DFT results

According to rev-vdW-DF2//r²SCAN+rVV10, the reaction MoF6 → MoF5* + F* on GaN(0001) with 0.75 ML OH + 0.25 ML H2O on the surface Ga atoms (1.05 nm² supercell) (remark: not checked against measurements; other bonds change too; the polar slab has an unscreened field; the slab has a lower form) has a reaction energy (from the separated reactants to the adsorbed products, with the surface annealed) of -1.59 eV.
According to optB88-vdW//r²SCAN+rVV10, the reaction O-H* + HfCl4 → O-HfCl3* + HCl at a full inhibitor layer of imidazole (bound by imidazole + OH* → C3H3N2* + H2O; 3.3 per nm²) on a-HfO2 with a surface OH coverage of 6.7 per nm² (1.19 nm² supercell) (remark: not checked against measurements; one patch of a glass that a learned potential made) has a reaction energy (from the separated reactants to the adsorbed products) of -1.15 eV.